Relaxed structures from a DFT study of HCl adsorbed on Si-terminated NiSi2(111) precovered with 5.2 Cl per nm²

They can include metastable forms and reference structures, such as a clean host or a free molecule. Learned potentials proposed many of the starting structures, and made any amorphous part.

A slab (Cl7HNi36Si72), relaxed in rev-vdW-DF2 with the first 54 atoms held:
116
Lattice="11.5344 0 0 -5.7672 9.9891 0 0 0 27.5" pbc="T T F"
Si 0 2.22 6
Si 3.845 2.22 6
Si 7.69 2.22 6
Si -1.922 5.55 6
Si 1.922 5.55 6
Si 5.767 5.55 6
Si -3.845 8.879 6
Si 0 8.879 6
Si 3.845 8.879 6
Ni 1.922 1.11 6.785
Ni 5.767 1.11 6.785
Ni 9.612 1.11 6.785
Ni 0 4.44 6.785
Ni 3.845 4.44 6.785
Ni 7.69 4.44 6.785
Ni -1.922 7.769 6.785
Ni 1.922 7.769 6.785
Ni 5.767 7.769 6.785
Si 0 0 7.57
Si 3.845 0 7.57
Si 7.69 0 7.57
Si -1.922 3.33 7.57
Si 1.922 3.33 7.57
Si 5.767 3.33 7.57
Si -3.845 6.659 7.57
Si 0 6.659 7.57
Si 3.845 6.659 7.57
Si 1.922 1.11 9.139
Si 5.767 1.11 9.139
Si 9.612 1.11 9.139
Si 0 4.44 9.139
Si 3.845 4.44 9.139
Si 7.69 4.44 9.139
Si -1.922 7.769 9.139
Si 1.922 7.769 9.139
Si 5.767 7.769 9.139
Ni 0 0 9.924
Ni 3.845 0 9.924
Ni 7.69 0 9.924
Ni -1.922 3.33 9.924
Ni 1.922 3.33 9.924
Ni 5.767 3.33 9.924
Ni -3.845 6.659 9.924
Ni 0 6.659 9.924
Ni 3.845 6.659 9.924
Si 0 2.22 10.709
Si 3.845 2.22 10.709
Si 7.69 2.22 10.709
Si -1.922 5.55 10.709
Si 1.922 5.55 10.709
Si 5.767 5.55 10.709
Si -3.845 8.879 10.709
Si 0 8.879 10.709
Si 3.845 8.879 10.709
Si -1.894 3.314 12.282
Si 1.947 3.312 12.302
Si 5.794 3.315 12.303
Si -3.815 6.643 12.294
Si 0.026 6.644 12.29
Si 3.873 6.645 12.301
Si -5.738 9.973 12.282
Si -1.894 9.972 12.293
Si 1.951 9.976 12.283
Ni 0.022 2.196 13.047
Ni 3.872 2.196 13.044
Ni 7.725 2.203 13.039
Ni -1.891 5.533 13.035
Ni 1.945 5.536 13.041
Ni 5.802 5.538 13.045
Ni -3.814 8.862 13.032
Ni 0.03 8.863 13.027
Ni 3.876 8.87 13.037
Si 3.872 4.425 13.822
Si -1.892 7.753 13.842
Si 1.953 7.757 13.848
Si 5.796 7.758 13.848
Si 1.949 1.09 13.857
Si 5.801 1.093 13.852
Si 9.639 1.091 13.881
Si 0.027 4.42 13.851
Si 7.722 4.422 13.853
Si 0.038 2.182 15.467
Si 3.894 2.189 15.524
Si 7.747 2.194 15.457
Si -1.873 5.527 15.481
Si 1.962 5.527 15.525
Si 5.82 5.524 15.529
Si -3.794 8.849 15.478
Si 0.043 8.854 15.47
Si 3.897 8.858 15.454
Ni 1.967 1.075 16.124
Ni 5.827 1.083 16.115
Ni 0.041 4.401 16.115
Ni 3.89 4.415 16.069
Ni 7.746 4.407 16.118
Ni -1.87 7.746 16.093
Ni 1.97 7.757 16.11
Ni 5.815 7.75 16.112
Ni 9.656 1.076 16.185
Si -1.878 3.318 16.936
Si -5.708 9.952 16.934
Si 1.952 9.954 16.929
Si 1.971 3.302 16.973
Si 5.811 3.304 16.977
Si -3.788 6.64 16.988
Si 0.042 6.638 16.987
Si 3.887 6.637 16.974
Si -1.864 9.957 16.987
Cl 1.976 3.313 19.053
Cl 5.785 3.345 19.057
Cl -3.817 6.647 19.068
Cl 0.038 6.605 19.069
Cl 3.881 6.646 19.052
Cl -1.856 9.987 19.107
H 6.126 0.013 19.671
Cl 1.657 9.969 19.876

A slab (Cl7HNi36Si72), relaxed in rev-vdW-DF2 with the first 54 atoms held:
116
Lattice="11.5344 0 0 -5.7672 9.9891 0 0 0 27.5" pbc="T T F"
Si 0 2.22 6
Si 3.845 2.22 6
Si 7.69 2.22 6
Si -1.922 5.55 6
Si 1.922 5.55 6
Si 5.767 5.55 6
Si -3.845 8.879 6
Si 0 8.879 6
Si 3.845 8.879 6
Ni 1.922 1.11 6.785
Ni 5.767 1.11 6.785
Ni 9.612 1.11 6.785
Ni 0 4.44 6.785
Ni 3.845 4.44 6.785
Ni 7.69 4.44 6.785
Ni -1.922 7.769 6.785
Ni 1.922 7.769 6.785
Ni 5.767 7.769 6.785
Si 0 0 7.57
Si 3.845 0 7.57
Si 7.69 0 7.57
Si -1.922 3.33 7.57
Si 1.922 3.33 7.57
Si 5.767 3.33 7.57
Si -3.845 6.659 7.57
Si 0 6.659 7.57
Si 3.845 6.659 7.57
Si 1.922 1.11 9.139
Si 5.767 1.11 9.139
Si 9.612 1.11 9.139
Si 0 4.44 9.139
Si 3.845 4.44 9.139
Si 7.69 4.44 9.139
Si -1.922 7.769 9.139
Si 1.922 7.769 9.139
Si 5.767 7.769 9.139
Ni 0 0 9.924
Ni 3.845 0 9.924
Ni 7.69 0 9.924
Ni -1.922 3.33 9.924
Ni 1.922 3.33 9.924
Ni 5.767 3.33 9.924
Ni -3.845 6.659 9.924
Ni 0 6.659 9.924
Ni 3.845 6.659 9.924
Si 0 2.22 10.709
Si 3.845 2.22 10.709
Si 7.69 2.22 10.709
Si -1.922 5.55 10.709
Si 1.922 5.55 10.709
Si 5.767 5.55 10.709
Si -3.845 8.879 10.709
Si 0 8.879 10.709
Si 3.845 8.879 10.709
Si -1.892 3.315 12.302
Si 1.952 3.313 12.293
Si 5.798 3.311 12.292
Si -3.814 6.644 12.291
Si 0.031 6.644 12.282
Si 3.875 6.639 12.283
Si -5.739 9.972 12.3
Si -1.892 9.972 12.288
Si 1.952 9.97 12.294
Ni 0.033 2.206 13.045
Ni 3.879 2.203 13.037
Ni 7.719 2.201 13.04
Ni -1.886 5.537 13.04
Ni 1.956 5.534 13.033
Ni 5.796 5.529 13.027
Ni -3.812 8.861 13.042
Ni 0.033 8.859 13.046
Ni 3.873 8.851 13.035
Si 9.643 1.084 13.826
Si 7.721 4.428 13.834
Si 1.957 1.093 13.85
Si 5.798 1.09 13.858
Si 0.036 4.425 13.852
Si 3.875 4.419 13.855
Si 1.954 7.749 13.869
Si 5.804 7.749 13.851
Si -1.891 7.752 13.864
Si 0.057 2.192 15.532
Si 3.896 2.19 15.479
Si 7.74 2.189 15.527
Si -1.871 5.526 15.485
Si 1.972 5.522 15.451
Si 5.819 5.517 15.473
Si -3.789 8.846 15.486
Si 0.052 8.848 15.464
Si 3.898 8.847 15.483
Ni 1.981 1.075 16.114
Ni 5.816 1.078 16.127
Ni 9.666 1.073 16.073
Ni 0.057 4.42 16.117
Ni 3.894 4.414 16.118
Ni 7.739 4.413 16.083
Ni -1.864 7.742 16.145
Ni 1.978 7.734 16.148
Ni 5.818 7.731 16.113
Si 0.056 6.623 16.934
Si 3.906 6.621 16.932
Si -1.873 9.97 16.936
Si -1.877 3.301 16.969
Si 1.98 3.303 16.99
Si 5.814 3.313 16.983
Si -3.798 6.624 16.986
Si -5.719 9.95 16.98
Si 1.981 9.957 16.981
Cl -1.88 3.277 19.045
Cl 1.95 3.277 19.074
Cl 5.805 3.325 19.102
Cl -3.742 6.638 19.07
Cl 1.988 9.93 19.067
Cl -5.726 9.957 19.058
H 4.676 5.271 19.672
Cl 4.057 6.414 19.86

A slab (Cl7HNi36Si72), relaxed in rev-vdW-DF2 with the first 54 atoms held:
116
Lattice="11.5344 0 0 -5.7672 9.9891 0 0 0 27.5" pbc="T T F"
Si 0 2.22 6
Si 3.845 2.22 6
Si 7.69 2.22 6
Si -1.922 5.55 6
Si 1.922 5.55 6
Si 5.767 5.55 6
Si -3.845 8.879 6
Si 0 8.879 6
Si 3.845 8.879 6
Ni 1.922 1.11 6.785
Ni 5.767 1.11 6.785
Ni 9.612 1.11 6.785
Ni 0 4.44 6.785
Ni 3.845 4.44 6.785
Ni 7.69 4.44 6.785
Ni -1.922 7.769 6.785
Ni 1.922 7.769 6.785
Ni 5.767 7.769 6.785
Si 0 0 7.57
Si 3.845 0 7.57
Si 7.69 0 7.57
Si -1.922 3.33 7.57
Si 1.922 3.33 7.57
Si 5.767 3.33 7.57
Si -3.845 6.659 7.57
Si 0 6.659 7.57
Si 3.845 6.659 7.57
Si 1.922 1.11 9.139
Si 5.767 1.11 9.139
Si 9.612 1.11 9.139
Si 0 4.44 9.139
Si 3.845 4.44 9.139
Si 7.69 4.44 9.139
Si -1.922 7.769 9.139
Si 1.922 7.769 9.139
Si 5.767 7.769 9.139
Ni 0 0 9.924
Ni 3.845 0 9.924
Ni 7.69 0 9.924
Ni -1.922 3.33 9.924
Ni 1.922 3.33 9.924
Ni 5.767 3.33 9.924
Ni -3.845 6.659 9.924
Ni 0 6.659 9.924
Ni 3.845 6.659 9.924
Si 0 2.22 10.709
Si 3.845 2.22 10.709
Si 7.69 2.22 10.709
Si -1.922 5.55 10.709
Si 1.922 5.55 10.709
Si 5.767 5.55 10.709
Si -3.845 8.879 10.709
Si 0 8.879 10.709
Si 3.845 8.879 10.709
Si -1.895 3.315 12.286
Si 1.951 3.313 12.3
Si 5.794 3.313 12.295
Si -3.815 6.645 12.294
Si 0.028 6.643 12.291
Si 3.876 6.642 12.302
Si -5.736 9.975 12.291
Si -1.893 9.973 12.282
Si 1.95 9.974 12.281
Ni 0.027 2.202 13.042
Ni 3.877 2.193 13.04
Ni 7.718 2.201 13.036
Ni -1.894 5.535 13.039
Ni 1.952 5.537 13.043
Ni 5.802 5.533 13.043
Ni -3.807 8.864 13.036
Ni 0.028 8.866 13.034
Ni 3.874 8.865 13.03
Si 3.874 4.417 13.835
Si 5.798 7.76 13.831
Si 1.948 1.094 13.856
Si 5.802 1.093 13.866
Si 9.642 1.092 13.86
Si 0.029 4.424 13.852
Si 7.723 4.419 13.853
Si -1.889 7.75 13.857
Si 1.95 7.757 13.852
Si 0.047 2.189 15.489
Si 3.898 2.183 15.484
Si 7.746 2.191 15.451
Si -1.873 5.521 15.485
Si 1.973 5.523 15.528
Si 5.822 5.521 15.53
Si -3.788 8.854 15.482
Si 0.043 8.856 15.452
Si 3.904 8.851 15.478
Ni 1.977 1.08 16.12
Ni 5.826 1.081 16.147
Ni 9.658 1.079 16.139
Ni 0.047 4.409 16.116
Ni 3.899 4.404 16.085
Ni 7.744 4.401 16.121
Ni -1.866 7.745 16.123
Ni 5.824 7.745 16.078
Ni 1.971 7.754 16.113
Si -1.873 3.307 16.94
Si -1.878 9.957 16.943
Si 1.969 9.951 16.926
Si 1.977 3.3 16.985
Si 5.812 3.298 16.977
Si -3.795 6.636 16.981
Si 0.052 6.637 16.994
Si 3.898 6.634 16.975
Si -5.715 9.957 16.988
Cl 1.968 3.311 19.065
Cl 5.815 3.283 19.1
Cl -3.803 6.621 19.061
Cl 0.051 6.638 19.076
Cl 3.891 6.643 19.054
Cl -5.753 9.968 19.07
H 6.91 1.361 19.657
Cl 7.561 0.241 19.877
